[PBEsol at r2SCAN's lattice] diamond cubic Si, Co_{i}–C_{Si} pair, charge 0, C2v symmetry, local vibrational mode: the highest of 3 found about its light atoms (remark: further local modes may be missing): harmonic vibrational frequency (64-site supercell, single k-point) = 642 cm⁻¹
[r²SCAN] alpha-quartz SiO2 (space group P3221), H_{i}–V_{Si} pair, charge -1, C1 symmetry, local vibrational mode: the 2nd highest of 3, in a phonon gap (remark: its lab check passed, but had no case like this; may depend on the cell's size and k-points): harmonic wavenumber ν̃ = 1022 cm⁻¹